Computed values

According to HSE06, Hf₅TaFe₄ (110) [P4/mmm] (4.4 Å thick film) has an E_vac − EF of 3.96 eV.
According to r2SCAN, Cu₄MnSe₄ (001) [I4̄2m] (22.2 Å thick film) has an E_vac − EF of 4.57 eV.
At the PBEsol level, a (101̄0)-oriented slab of LiLaAg₂P₂ (≈15-Å-thick layer with the outermost Ag substituted by In, indices in the ordered crystal's lattice basis) shows an E_vac − EF of 4.56 eV.
At the LDA level, Sc₂SbTe (110) [P4/mmm] (5.8 Å thick film) (remark: doubtful) shows an E_vac − EF of 4.15 eV.